When boron monoarsenide (BAs) (#216) (in tension along [100], other stresses relaxed) is calculated with r²SCAN, the separation of the boron–arsenic neighbours most extended by the load at 27.5% applied tensile strain is 2.266 Å, the separation of the boron–arsenic neighbours most extended by the load at 30% applied tensile strain is 2.286 Å, the separation of the boron–arsenic neighbours most extended by the load at 32.5% applied tensile strain is 2.306 Å, the separation of the boron–arsenic neighbours most extended by the load at 35% applied tensile strain is 2.327 Å and the separation of the boron–arsenic neighbours most extended by the load at 37.5% applied tensile strain is 2.343 Å.